Computed values

We ran transition-state theory on r²SCAN+rVV10 (no better than guessing on published processes) on the initial uptake of MoCl5 after the inhibitor acetic acid (100 Pa; a layer with a one-molecule gap in each cell wherever it stays) on disordered RuO2 layer on Ru(0001), with 3.8 OH per nm² (a model of ruthenium's native oxide) versus amorphous SiO2 with 4.1 OH per nm² (precursor at 10 Pa) (remark: this method missed its lab check on sticking probabilities; first steps on ideal surfaces, not a film's selectivity; one patch of a glass that a learned potential made; the slab has a lower form; this approach missed its lab check on selectivity; uptake on oxidised Ru is rough) and found that its log₁₀ of the uptake-rate ratio of oxidized Ru to SiO2 at 250 °C is 6.4.